1. Al2 Nb1 O8 V1 in Pmma, No. 51, biaxially strained by +2.4% in the (001) plane: HSE06 hybrid DFT longest O bond length in the first coordination shell 1.840 angstrom, perpendicular strain ε⊥ along the (001) normal -4.063 %
2. Nb1 W1 in Amm2, No. 38, uniaxial strain ∥ [001]: +1.6%, transverse dimensions constant: DFT (PBEsol) near-Fermi-level density of states (DOS, window half-width ≈ 0.2 eV) 0.630 states/eV per atom, strain energy per atom 3.921 meV per atom, uniaxial stress σ (positive in tension) 5.158 GPa
3. AlB3N4 in Cm: r2SCAN+rVV10 shear sound speed (polycrystalline) 5.564 km/s, Debye characteristic temperature from elastic data 910.2 K
4. RhPdAs in P4/nmm, +1.6% uniaxial strain along [100]: TASK near-Fermi-level density of states (DOS, window half-width ≈ 0.2 eV) 0.140 states/eV per atom